Simulation summary

amorphous In-Ga-Zn oxide (In:Ga:Zn = 2:2:1), In atom (bonded to 6 O; 4.00 Å from the defect) at interstitial H (charge -1; as a hydroxyl; nearest metals Zn at 2.4 Å, In at 2.7 Å, In at 2.8 Å, Ga at 2.9 Å and In at 3.1 Å) by r²SCAN (remark: such values missed their lab check, which had only other elements; a learned potential made the glass; metals trap two of the electrons, and in HSE06 such forms are almost never as stable as charge +1) -> ¹¹⁵In quadrupolar coupling constant C_Q -142 MHz, electric field gradient asymmetry parameter 0.37
zinc-blende ZnSe in F-43m, Zr on Zn's site by HSE -> emission FWHM at 300 K for hole capture in charge state +1 0.32 eV
a-InGaZnO$_4$ (low density, 5.24 g/cc), O atom (bonded to 2 In, 1 Ga and 1 Zn; 2.84 Å from the defect) at interstitial H (charge +1; as a hydroxyl; nearest metals Zn at 2.5 Å, Zn at 2.5 Å, In at 2.8 Å, In at 2.8 Å and Ga at 2.9 Å) by r²SCAN (remark: not checked against measurements; a learned potential made the glass; includes a lasting rearrangement of the glass; without the cell's charged background, about 0.2 eV higher per unit of positive charge; with the core hole its sign may differ) -> initial-state ΔBE(O 1s) vs. the O mean in the defect-free film 0.45 eV, initial-state O 1s core-level binding energy shift relative to the same atom in the defect-free structure 0.02 eV
gas-phase dissociation cod → C8H11 (SMILES [CH]1/C=C\CC/C=C\C1) + H, parent molecule: 1,5-cyclooctadiene by B2GP-PLYP-D3(BJ)//ωB97X-D3(BJ) (remark: not checked against measurements) -> ΔE$_{diss}$(0 K) 3.57 eV
clean monoclinic ZrO$_2$($\bar{1}$11) surface, Si atom (in ClH2Si; bonded to 2 H and Cl, and to O of the surface) of reacted SiH2Cl2 (split into ClH2Si (on O and Zr) and Cl (on Zr)), coverage = 0.75/nm2 by HSE06 ΔSCF on r2SCAN+rVV10 geometries (remark: not checked against measurements; other products may be lower) -> Si 2p3/2 binding energy shift with respect to Si bound to 2 H and 2 Cl atoms in gaseous SiH$_2$Cl$_2$ -1.53 eV
transition state in the aqueous cleavage of the Si-O bond of Si(CH3)3-OH (a cluster model of a low-k organosilicate) by H3PO4, 3 further explicit waters, etchant at 1 mol/L, direct path with no adduct; at this point: Si-O forms and Si-O breaks by B3LYP-D4/C-PCM (remark: a structure keeps a stray imaginary mode) -> r(Si–O_leaving) 1.863 Å, unsigned wavenumber of the imaginary mode 73 cm⁻¹, length of the forming Si–O bond 2.371 Å, forming bond–leaving group bond angle 176 °
gas-phase reaction e + ReOF$_2$ → ReOF + F⁺ + 2e by ωB97M-V//ωB97X-D3(BJ) (remark: not checked against measurements) -> thermochemical onset at 0 K 22.88 eV
Ru(0001) (clean surface), surface Ru atom (bonded to 9 Ru, and to C of the adsorbate; level with the adsorbate-free surface's top heavy atom; one of 3 alike) beside intact adsorbed benzene, coverage = 0.99/nm2 by PBEsol ΔSCF on r2SCAN+rVV10 geometries (remark: its lab check passed, but had no case like this) -> Ru 3d5/2 XPS peak position on a Fermi-referenced binding-energy scale calibrated with one measured line 279.77 eV, XPS chemical shift of Ru 3d5/2 from the substrate component -0.23 eV
sinoite (disilicon dinitride oxide), F substituting for O complexed with B substituting for Si (FO–BSi), net charge 0 e by r²SCAN -> Bader partial charge q on one oxygen atom lying 4.2 Å from the defect center -1.64 e
regular near-interface Si–Si bond in SiO$_2$/Si(110) model 2, 1.9 Å on the Si side of interface 2, site with 1 O and 3 Si bonded neighbours by HSE (remark: one site in one model; shallow levels aren't counted) -> single stable charge state over the full range of E$_F$ in the Si gap 0.00 e
amorphous indium gallium zinc oxide with an atomic ratio of In:Ga:Zn = 4:2:3, O atom (bonded to 2 Ga and 2 Zn; to 1 In, 2 Ga and 1 Zn without the defect; 3.34 Å from the defect) at an O vacancy holding one H (charge -1; as H on metal; the missing O was bonded to 1 In, 1 Ga and 1 Zn; nearest metals Zn at 1.8 Å, In at 1.8 Å, In at 2.8 Å, In at 2.9 Å and Ga at 3.1 Å) by r²SCAN (remark: such values missed their lab check; a learned potential made the glass; metals trap two of the electrons, and in HSE06 such forms are almost never as stable as charge +1) -> C_Q(¹⁷O) -2.43 MHz, electric field gradient asymmetry parameter 0.45
α-alumina in #167, Rh substituting for Al (RhAl), most stable configuration of each charge state by DD-r2SCAN (remark: the supercell may bias an open shell's anisotropy; not checked against measurements) -> rate of change of the formation energy with equibiaxial tensile strain in (001), charge +1, Fermi level at the top of the valence band -60 meV/%, strain derivative of the defect formation energy under uniaxial tension along [100], charge state +1, Fermi level at the VBM -21 meV/%